| crystal | symmetry | functional | result |
|---|---|---|---|
| rhombohedral magnesium nickel phosphide (Mg₂Ni₃P) | R3̄m, no. 166 | phonons alone in r2SCAN, at 300 K | electron λ_mfp (300 K, r2SCAN, any SOC correction applied) 7.3 nm; ρph(300 K) from r2SCAN with any SOC correction 16.08 micro-ohm cm |
| orthorhombic Hf₂BN | Cmcm, no. 63 | the Boltzmann equation for a metal (on r2SCAN's electron-phonon coupling, with PBEsol's spin-orbit correction) | electron λ_mfp (300 K, r2SCAN, any SOC correction applied) 7.8 nm; ρph(300 K) from r2SCAN with any SOC correction 26.39 micro-ohm cm; line resistivity at 8 nm linewidth and 300 K (square cross-section, r2SCAN with any spin-orbit coupling correction) 35.4 micro-ohm cm; Drude relaxation time at 300 K (r2SCAN, with any spin-orbit correction) 10.7 fs; resistivity anisotropy ρ_max/ρ_min (r2SCAN, with any spin-orbit correction) 1.48; electrical resistivity due to phonon scattering at 300 K in the direction of highest conductivity (r²SCAN plus any spin-orbit coupling correction) 20.73 micro-ohm cm |
| TiTa2Mo | Immm | the Boltzmann equation for a metal (on r2SCAN's electron-phonon coupling, with PBEsol's spin-orbit correction) | electron λ_mfp (300 K, r2SCAN, any SOC correction applied) 3.5 nm; ρph(300 K) from r2SCAN with any SOC correction 24.05 micro-ohm cm; line resistivity at 8 nm linewidth and 300 K (square cross-section, r2SCAN with any spin-orbit coupling correction) 21.1 micro-ohm cm; Drude relaxation time at 300 K (r2SCAN, with any spin-orbit correction) 6.9 fs; resistivity anisotropy ρ_max/ρ_min (r2SCAN, with any spin-orbit correction) 2.39; electrical resistivity due to phonon scattering at 300 K in the direction of highest conductivity (r²SCAN plus any spin-orbit coupling correction) 16.16 micro-ohm cm |
| PdPtTe3 | R-3m | the Boltzmann equation for a metal (on r2SCAN's electron-phonon coupling, with PBEsol's spin-orbit correction) | electron λ_mfp (300 K, r2SCAN, any SOC correction applied) 7.6 nm; ρph(300 K) from r2SCAN with any SOC correction 35.16 micro-ohm cm; line resistivity at 8 nm linewidth and 300 K (square cross-section, r2SCAN with any spin-orbit coupling correction) 45.8 micro-ohm cm; Drude relaxation time at 300 K (r2SCAN, with any spin-orbit correction) 11.8 fs; electrical resistivity anisotropy ratio (max/min) 3.06; phonon contribution to the resistivity at T = 300 K along the best-conducting axis 27.28 micro-ohm cm |
| Ti2NbAl5 | I4/mmm | phonons alone in r2SCAN, at 300 K | electron λ_mfp (300 K, r2SCAN, any SOC correction applied) 4.8 nm; ρph(300 K) 32.64 micro-ohm cm |
| CaZnAl3 | I4mm | phonons alone in r2SCAN, at 300 K | electron λ_mfp (300 K, r2SCAN, any SOC correction applied) 21.4 nm; ρph(300 K) 10.60 micro-ohm cm |
| Sc8CN3 | R-3m | phonons alone in r2SCAN, at 300 K | electron λ_mfp (300 K, r2SCAN, any SOC correction applied) 6.2 nm; ρph(300 K) from r2SCAN with any SOC correction 26.44 micro-ohm cm |
| tetragonal HfSiSe | P4/nmm, no. 129 | the Boltzmann equation for a metal (on r2SCAN's electron-phonon coupling, with PBEsol's spin-orbit correction) | electron λ_mfp (300 K, r2SCAN, any SOC correction applied) 21.4 nm; ρph(300 K) 17.85 micro-ohm cm; line resistivity at 8 nm linewidth and 300 K (square cross-section, r2SCAN with any spin-orbit coupling correction) 46.8 micro-ohm cm; Drude relaxation time at 300 K (r2SCAN, with any spin-orbit correction) 30.5 fs; resistivity anisotropy ρ_max/ρ_min (r2SCAN, with any spin-orbit correction) 8.93; electrical resistivity due to phonon scattering at 300 K in the direction of highest conductivity (r²SCAN plus any spin-orbit coupling correction) 12.57 micro-ohm cm |
| hexagonal magnesium indium nitride (Mg₂InN) | P6₃/mmc, no. 194 | phonons alone in r2SCAN, at 300 K | electron λ_mfp (300 K, r2SCAN, any SOC correction applied) 4.8 nm; ρph(300 K) from r2SCAN with any SOC correction 41.71 micro-ohm cm |
| CaCu5-type YCu₅ | - | phonons alone in r2SCAN, at 300 K | electron λ_mfp (300 K, r2SCAN, any SOC correction applied) 11.7 nm; ρph(300 K) from r2SCAN with any SOC correction 8.58 micro-ohm cm |
| SrRh2Ga5 | Immm | phonons alone in r2SCAN, at 300 K | electron λ_mfp (300 K, r2SCAN, any SOC correction applied) 3.3 nm; ρph(300 K) from r2SCAN with any SOC correction 43.31 micro-ohm cm |
| monoclinic niobium nickel arsenide (Nb₂NiAs) | P2₁/m, no. 11 | phonons alone in r2SCAN, at 300 K | electron λ_mfp (300 K, r2SCAN, any SOC correction applied) 3.4 nm; ρph(300 K) from r2SCAN with any SOC correction 51.92 micro-ohm cm |
| orthorhombic Ca-Au compound CaAu₂ | Imma, no. 74 | the Boltzmann equation for a metal (on r2SCAN's electron-phonon coupling, with PBEsol's spin-orbit correction) | electron λ_mfp (300 K, r2SCAN, any SOC correction applied) 12.0 nm; ρph(300 K) from r2SCAN with any SOC correction 13.86 micro-ohm cm; line resistivity at 8 nm linewidth and 300 K (square cross-section, r2SCAN with any spin-orbit coupling correction) 22.3 micro-ohm cm; Drude relaxation time at 300 K (r2SCAN, with any spin-orbit correction) 13.2 fs; electrical resistivity anisotropy ratio (max/min) 1.90; phonon contribution to the resistivity at T = 300 K along the best-conducting axis 10.61 micro-ohm cm |
| Zr4AuIn3 | P4/mmm | the Boltzmann equation for a metal (on r2SCAN's electron-phonon coupling, with PBEsol's spin-orbit correction) | electron λ_mfp (300 K, r2SCAN, any SOC correction applied) 7.0 nm; ρph(300 K) from r2SCAN with any SOC correction 27.00 micro-ohm cm; line resistivity at 8 nm linewidth and 300 K (square cross-section, r2SCAN with any spin-orbit coupling correction) 28.2 micro-ohm cm; Drude relaxation time at 300 K (r2SCAN, with any spin-orbit correction) 11.9 fs; electrical resistivity anisotropy ratio (max/min) 3.49; phonon contribution to the resistivity at T = 300 K along the best-conducting axis 20.57 micro-ohm cm |
| monoclinic nickel palladium silicide (NiPdSi₂) | P2₁/m, no. 11 | phonons alone in r2SCAN, at 300 K | electron λ_mfp (300 K, r2SCAN, any SOC correction applied) 9.0 nm; ρph(300 K) 15.64 micro-ohm cm |
| tetragonal calcium iridium germanide (CaIr₂Ge₂) | I4/mmm, no. 139 | the Boltzmann equation for a metal (on r2SCAN's electron-phonon coupling, with PBEsol's spin-orbit correction) | electron λ_mfp (300 K, r2SCAN, any SOC correction applied) 12.1 nm; ρph(300 K) 16.76 micro-ohm cm; line resistivity at 8 nm linewidth and 300 K (square cross-section, r2SCAN with any spin-orbit coupling correction) 27.2 micro-ohm cm; Drude relaxation time at 300 K (r2SCAN, with any spin-orbit correction) 16.8 fs; resistivity anisotropy ρ_max/ρ_min (r2SCAN, with any spin-orbit correction) 1.74; electrical resistivity due to phonon scattering at 300 K in the direction of highest conductivity (r²SCAN plus any spin-orbit coupling correction) 12.02 micro-ohm cm |
| orthorhombic titanium lead nitride (Ti₃PbN) | Cmcm, no. 63 | the Boltzmann equation for a metal (on r2SCAN's electron-phonon coupling, with PBEsol's spin-orbit correction) | electron λ_mfp (300 K, r2SCAN, any SOC correction applied) 3.2 nm; ρph(300 K) from r2SCAN with any SOC correction 60.25 micro-ohm cm; line resistivity at 8 nm linewidth and 300 K (square cross-section, r2SCAN with any spin-orbit coupling correction) 33.4 micro-ohm cm; Drude relaxation time at 300 K (r2SCAN, with any spin-orbit correction) 10.0 fs; electrical resistivity anisotropy ratio (max/min) 6.33; phonon contribution to the resistivity at T = 300 K along the best-conducting axis 28.01 micro-ohm cm |
| orthorhombic scandium rhenium carbide (Sc₅Re₂C₇) | Cmmm, no. 65 | the Boltzmann equation for a metal (on r2SCAN's electron-phonon coupling, with PBEsol's spin-orbit correction) | electron λ_mfp (300 K, r2SCAN, any SOC correction applied) 12.6 nm; ρph(300 K) 22.83 micro-ohm cm; line resistivity at 8 nm linewidth and 300 K (square cross-section, r2SCAN with any spin-orbit coupling correction) 22.8 micro-ohm cm; Drude relaxation time at 300 K (r2SCAN, with any spin-orbit correction) 25.4 fs; resistivity anisotropy ρ_max/ρ_min (r2SCAN, with any spin-orbit correction) 11.65; electrical resistivity due to phonon scattering at 300 K in the direction of highest conductivity (r²SCAN plus any spin-orbit coupling correction) 13.11 micro-ohm cm |
| TbAl2Si2 | P-3m1 | phonons alone in r2SCAN, at 300 K | electron λ_mfp (300 K, r2SCAN, any SOC correction applied) 11.7 nm; ρph(300 K) from r2SCAN with any SOC correction 15.51 micro-ohm cm |
| monoclinic Mg-Zr compound Mg₂Zr | C2/m, no. 12 | phonons alone in r2SCAN, at 300 K | electron λ_mfp (300 K, r2SCAN, any SOC correction applied) 5.6 nm; ρph(300 K) 36.76 micro-ohm cm |
| hexagonal magnesium ruthenium germanide (Mg₂RuGe) | P6₃/mmc, no. 194 | phonons alone in r2SCAN, at 300 K | electron λ_mfp (300 K, r2SCAN, any SOC correction applied) 3.6 nm; ρph(300 K) from r2SCAN with any SOC correction 36.35 micro-ohm cm |
| orthorhombic tantalum vanadium carbide (TaV₂C) | Cmcm, no. 63 | the Boltzmann equation for a metal (on r2SCAN's electron-phonon coupling, with PBEsol's spin-orbit correction) | electron λ_mfp (300 K, r2SCAN, any SOC correction applied) 10.4 nm; ρph(300 K) 15.22 micro-ohm cm; line resistivity at 8 nm linewidth and 300 K (square cross-section, r2SCAN with any spin-orbit coupling correction) 35.0 micro-ohm cm; Drude relaxation time at 300 K (r2SCAN, with any spin-orbit correction) 21.1 fs; resistivity anisotropy ρ_max/ρ_min (r2SCAN, with any spin-orbit correction) 1.05; electrical resistivity due to phonon scattering at 300 K in the direction of highest conductivity (r²SCAN plus any spin-orbit coupling correction) 14.83 micro-ohm cm |
| tetragonal molybdenum arsenide (Mo₅As₄) | I4/m, no. 87 | phonons alone in r2SCAN, at 300 K | electron λ_mfp (300 K, r2SCAN, any SOC correction applied) 4.6 nm; ρph(300 K) 46.03 micro-ohm cm |
| rhombohedral W-Mo compound W₆Mo | R3̄, no. 148 | the Boltzmann equation for a metal (on r2SCAN's electron-phonon coupling, with PBEsol's spin-orbit correction) | electron λ_mfp (300 K, r2SCAN, any SOC correction applied) 17.7 nm; ρph(300 K) from r2SCAN with any SOC correction 6.47 micro-ohm cm; line resistivity at 8 nm linewidth and 300 K (square cross-section, r2SCAN with any spin-orbit coupling correction) 13.2 micro-ohm cm; Drude scattering time τ at 300 K 19.0 fs; resistivity anisotropy ρ_max/ρ_min (r2SCAN, with any spin-orbit correction) 1.12; electrical resistivity due to phonon scattering at 300 K in the direction of highest conductivity (r²SCAN plus any spin-orbit coupling correction) 6.00 micro-ohm cm |
| orthorhombic molybdenum beryllium boride (Mo₂BeB) | Amm2, no. 38 | phonons alone in r2SCAN, at 300 K | electron λ_mfp (300 K, r2SCAN, any SOC correction applied) 6.8 nm; ρph(300 K) from r2SCAN with any SOC correction 15.29 micro-ohm cm |
| tetragonal zirconium vanadium silicide (ZrVSi) | P4/nmm, no. 129 | phonons alone in r2SCAN, at 300 K | electron λ_mfp (300 K, r2SCAN, any SOC correction applied) 9.7 nm; ρph(300 K) 17.81 micro-ohm cm |
| tetragonal hafnium gallium germanide (Hf₄GaGe) | I422, no. 97 | the Boltzmann equation for a metal (on r2SCAN's electron-phonon coupling, with PBEsol's spin-orbit correction) | electron λ_mfp (300 K, r2SCAN, any SOC correction applied) 5.5 nm; ρph(300 K) from r2SCAN with any SOC correction 31.84 micro-ohm cm; line resistivity at 8 nm linewidth and 300 K (square cross-section, r2SCAN with any spin-orbit coupling correction) 28.1 micro-ohm cm; Drude relaxation time at 300 K (r2SCAN, with any spin-orbit correction) 12.3 fs; electrical resistivity anisotropy ratio (max/min) 2.24; phonon contribution to the resistivity at T = 300 K along the best-conducting axis 20.07 micro-ohm cm |
| 9R Li | R3̄m, no. 166 | phonons alone in r2SCAN, at 300 K | electron λ_mfp (300 K, r2SCAN, any SOC correction applied) 11.5 nm; ρph(300 K) from r2SCAN with any SOC correction 9.13 micro-ohm cm |
| Hf2ReAg | P4/mmm | the Boltzmann equation for a metal (on r2SCAN's electron-phonon coupling, with PBEsol's spin-orbit correction) | electron λ_mfp (300 K, r2SCAN, any SOC correction applied) 4.4 nm; ρph(300 K) from r2SCAN with any SOC correction 31.64 micro-ohm cm; line resistivity at 8 nm linewidth and 300 K (square cross-section, r2SCAN with any spin-orbit coupling correction) 31.4 micro-ohm cm; Drude relaxation time at 300 K (r2SCAN, with any spin-orbit correction) 8.5 fs; electrical resistivity anisotropy ratio (max/min) 1.56; phonon contribution to the resistivity at T = 300 K along the best-conducting axis 24.06 micro-ohm cm |
| Zr8Al | I4/mmm | phonons alone in r2SCAN, at 300 K | electron λ_mfp (300 K, r2SCAN, any SOC correction applied) 1.8 nm; ρph(300 K) from r2SCAN with any SOC correction 96.50 micro-ohm cm |
| cubic lanthanum gallium oxide (La₃GaO) | Pm3̄m, no. 221 | phonons alone in r2SCAN, at 300 K | electron λ_mfp (300 K, r2SCAN, any SOC correction applied) 6.3 nm; ρph(300 K) 29.34 micro-ohm cm |
| Sc4AsTe3 | Cmmm | the Boltzmann equation for a metal (on r2SCAN's electron-phonon coupling, with PBEsol's spin-orbit correction) | electron λ_mfp (300 K, r2SCAN, any SOC correction applied) 5.3 nm; ρph(300 K) 45.52 micro-ohm cm; line resistivity at 8 nm linewidth and 300 K (square cross-section, r2SCAN with any spin-orbit coupling correction) 58.4 micro-ohm cm; Drude relaxation time at 300 K (r2SCAN, with any spin-orbit correction) 12.4 fs; resistivity anisotropy ρ_max/ρ_min (r2SCAN, with any spin-orbit correction) 1.67; electrical resistivity due to phonon scattering at 300 K in the direction of highest conductivity (r²SCAN plus any spin-orbit coupling correction) 37.45 micro-ohm cm |